Computed values

Formula, Symmetry, Functional, Cell volume per atom [Å³/atom]
ZnScGaTiO6, P21/m, r²SCAN, 11.5